Simulation summary

According to r2SCAN, an O atom (bonded to 2 In, 1 Ga and 1 Zn; 3.10 Å from the defect) at an O vacancy holding one H (charge +1; as H on metal; the missing O was bonded to 2 In and 1 Ga; nearest metals Ga at 1.9 Å, In at 2.1 Å, In at 2.7 Å, In at 3.5 Å and In at 3.6 Å) in amorphous InGaZnO4 (remark: such values missed their lab check; a learned potential made the glass) has a quadrupole coupling C_Q of ¹⁷O of 2.14 MHz and a field-gradient asymmetry η of 0.49.